First-principles data

gas-phase dissociative ionization e⁻ + InCl2(NEtMe) → InCl2 + NEtMe⁺ (rearranged) + 2 e⁻ / CCSD(T)//ωB97X-D3(BJ) (remark: not checked against measurements) / thermochemical threshold at 0 K: 7.71 eV
gas-phase ion-pair formation e⁻ + Ru(CO)4(py) → Ru(CO)3(py)⁻ + CO⁺ + e⁻, py: pyridine / r2SCAN-D4//ωB97X-D3(BJ) (remark: not checked against measurements) / thermochemical threshold at 0 K: 13.85 eV
gas-phase dissociative ionization e⁻ + InMe(NHtBu) → In(NHtBu) + CH3⁺ + 2 e⁻ / CCSD(T)//ωB97X-D3(BJ) (remark: not checked against measurements) / thermochemical threshold at 0 K: 10.55 eV
gas-phase ion-pair formation e⁻ + WCl4(OiPr)2 → WCl4(OiPr)⁻ + OiPr⁺ (rearranged) + e⁻ / ωB97M-V//ωB97X-D3(BJ) (remark: not checked against measurements; far from the other functionals) / thermochemical threshold at 0 K: 5.43 eV
gas-phase dissociative electron attachment e⁻ + Pt(CO)3(NMe3) → Pt(CO)2(NMe3)⁻ (as loosely held pieces) + CO / ωB97M-V//ωB97X-D3(BJ) (remark: not checked against measurements) / thermochemical threshold at 0 K: 0.23 eV
the gas-phase dissociative ionization e⁻ + WHCl5 → WHCl4 + Cl⁺ + 2 e⁻ / CCSD(T)//ωB97X-D3(BJ) (remark: not checked against measurements) / thermochemical threshold at 0 K: 15.07 eV
gas-phase dissociative ionization e⁻ + BMe2(CH2tBu) → BMe(CH2tBu) + CH3⁺ + 2 e⁻ / CCSD(T)//ωB97X-D3(BJ) (remark: not checked against measurements) / thermochemical threshold at 0 K: 14.09 eV
gas-phase dissociative ionization e⁻ + NbCl4(OSiMe3) → NbCl4 + OSiMe3⁺ (rearranged) + 2 e⁻ / PBE0-D3(BJ)//ωB97X-D3(BJ) (remark: not checked against measurements) / thermochemical threshold at 0 K: 10.01 eV
gas-phase dissociative electron attachment e⁻ + PhNMe2 → Ph⁻ + NMe2, parent molecule: N,N-dimethylaniline / CCSD(T)//ωB97X-D3(BJ) (remark: not checked against measurements) / thermochemical threshold at 0 K: 2.89 eV
the gas-phase dissociative ionization e⁻ + MnCp(CO)2(PH3) → MnCp(CO)2 + PH3⁺ + 2 e⁻ / r2SCAN-D4//ωB97X-D3(BJ) (remark: not checked against measurements; the double hybrid and the other functionals disagree; a ground state's spin is unsure) / thermochemical threshold at 0 K: 11.41 eV
gas-phase dissociative ionization e⁻ + Mg(EtCp)F → MgF⁺ + EtCp + 2 e⁻ / PBE0-D3(BJ)//ωB97X-D3(BJ) (remark: not checked against measurements) / thermochemical threshold at 0 K: 11.31 eV
gas-phase dissociative ionization e⁻ + La(NH2)(NEtMe)2 → La(NEtMe)2⁺ (rearranged) + NH2 + 2 e⁻ / ωB97M-V//ωB97X-D3(BJ) (remark: not checked against measurements) / thermochemical threshold at 0 K: 8.47 eV
gas-phase dissociative electron attachment e⁻ + TaO(OH)(OtBu)2 → Ta(OH)(OtBu)2⁻ + O / B2GP-PLYP-D3(BJ)//ωB97X-D3(BJ) (remark: not checked against measurements) / thermochemical threshold at 0 K: 8.43 eV
the gas-phase dissociative electron attachment e⁻ + Nb(NtBu)Cl → NbCl⁻ + NtBu / CCSD(T)//ωB97X-D3(BJ) (remark: not checked against measurements; some of this molecule's thresholds have a large triples correction; a ground state's spin is unsure) / thermochemical threshold at 0 K: 4.69 eV
gas-phase dissociative electron attachment e⁻ + Zr(tBu)(OMe)3 → Zr(tBu)(OMe)2⁻ + OCH3 / PBE0-D3(BJ)//ωB97X-D3(BJ) (remark: not checked against measurements) / thermochemical threshold at 0 K: 4.70 eV
gas-phase NCO⁺ formation via e⁻ + SnCl$_{3}$(NCO) → SnCl$_{3}$ + NCO⁺ + 2e⁻ / CCSD(T)//ωB97X-D3(BJ) (remark: not checked against measurements) / thermochemical threshold at 0 K: 15.28 eV